With DFT-r2SCAN, we obtain for Cs4GaAlBi4 (P21/m) (element: Bi) an average screening contribution to the Bi 4f7/2 shift of 0.24 eV.